Compound, Space group, System, Theory, Remark, Result, expt.
La4O5Te, P-3m1, -, r2SCAN, -, density 6.56 g/cm^3; E_hull (compound itself excluded from the hull) 72 meV/atom; E_coh per atom 6.64 eV atom⁻¹, -
ordered Cd0.5Zn0.5Se, P-4m2, -, r2SCAN+rVV10, -, shear elastic modulus 20 GPa; modulus of elasticity 55 GPa, -
YIr2O6, C2/m, -, r2SCAN, -, max. atomic moment 0.62 μB; spontaneous magnetization 0.00 T; absolute DOS spin polarization at EF 0.00 %; FM stabilisation energy against the most favourable competing order -13.7 meV per magnetic atom, -
CsSeS, P-1, -, r2SCAN+rVV10, -, density 3.89 g/cm^3; E_coh per atom 3.02 eV atom⁻¹, -
BaLuAuSe3, Cmcm, -, r2SCAN, -, net magnetization 0.00 μB/atom, -
MgZnAlO2(BO3), Pbam, -, r2SCAN, -, shear elastic modulus 90 GPa; modulus of elasticity 233 GPa, -
Cu6MnHfSb6F42, R-3, -, r2SCAN, -, net magnetization 0.00 μB/atom, -
ordered ZnBeSe1.5S0.5, Pmn21, -, DD-r2SCANH with spin-orbit coupling, -, energy by which the lowest direct gap exceeds the band gap with the DD-r2SCANH functional 0.06 eV, -
CaCu2S2, P-3m1, -, r2SCAN+rVV10, -, formation energy per atom -1.11 eV atom⁻¹, -
LiSr2Nb5O10, Cmc21, -, DD-RSH-CAM with spin-orbit coupling, -, "theoretical DD-RSH-CAM direct–fundamental gap difference Eg,dir − Eg 0.35 eV", -
scheelite-type CaZnF4, -, -, r2SCAN+rVV10, -, net magnetization 0.00 μB/atom, -
RbLuO2, R-3m, -, "an optimally tuned hybrid (PBE-based, with a spin-orbit correction)", -, theoretical direct–fundamental bandgap difference (optimally tuned hybrid functional) 0.12 eV, -
Fe7Ni16B6, F-43m, -, r2SCAN, -, cell volume per atom 9.8 Å3/atom, -
Li2BaRuSi, P4/nmm, -, r2SCAN, -, K0 26 GPa, -
VS, Pmmn, -, r2SCAN+rVV10, -, K0 95 GPa, -
MgHfZr4N6, R-3m, -, r2SCAN, -, formation energy per atom -1.85 eV atom⁻¹, -
Al12Hf35N25, Amm2, -, r2SCAN, the magnetic order is undecided, max. atomic moment 0.06 μB; spontaneous magnetization 0.01 T; absolute DOS spin polarization at EF 12 %, -
PaVO5, Pnma, -, HSE06, -, theoretical bandgap energy 4.45 eV, -
Pt5Ga3, Pbam, neutral Pt vacancy, r2SCAN, -, total magnetic moment difference (cell with one vacancy minus perfect cell) 0.00 μB, -
TaVO4, P2/c, "(010)-oriented surface, sites: 1", the study of adsorption in the RPA (on RPBE's orbitals and r2SCAN+rVV10's structures), -, RPA adsorption energy of H 0.40 eV, -
Zn3ScN3, P63/mmc, neutral V_N, r2SCAN, -, total magnetic moment difference (cell with one vacancy minus perfect cell) 1 μB, -
Li4Zn3S5, R3m, (11-26)-oriented surface, r2SCAN, -, surface energy per unit area 0.64 J/m2, -
Mg10Hg2B18O39, P3m1, -, r2SCAN, -, shear elastic modulus 85 GPa; modulus of elasticity 219 GPa, -
B2 MgAu, Pm-3m, (110) surface, r2SCAN, -, E_vac − EF 4.09 eV, -
CrTi2N3, P4/nmm, -, r2SCAN, -, shear elastic modulus 193 GPa; modulus of elasticity 472 GPa, -
Ni5Cr2O8, P-1, -, r2SCAN+U, -, net magnetization 0.53 μB/atom, -
Sr12GeAs3N4, Im-3, -, r2SCAN, -, K0 50 GPa, -
GeSi2O6, C2/c, (101)-oriented surface, r2SCAN, -, VBM depth below vacuum 8.38 eV, -
K3SbO, Cm, (31-1)-oriented surface, r2SCAN+rVV10, perhaps lowered by a distortion, surface energy per unit area 0.38 J/m2, -
Cu4HfTe4, I-42m, -, r2SCAN+rVV10, -, density 7.19 g/cm^3; E_hull (compound itself excluded from the hull) 54 meV/atom; E_coh per atom 4.02 eV atom⁻¹, -
La2TiRuO6, P21/c, (112)-oriented surface, r2SCAN, -, surface energy per unit area 1.37 J/m2, -
MgO, P63/mmc, -, r2SCAN, -, density 3.59 g/cm^3; E_hull (compound itself excluded from the hull) 33 meV/atom; E_coh per atom 5.22 eV atom⁻¹, "MgO (Fm-3m): cohesive energy = 998 kJ/mol (heats of formation); MgO (periclase, Fm-3m): density = 3.581 g/cm³ (X-ray density)"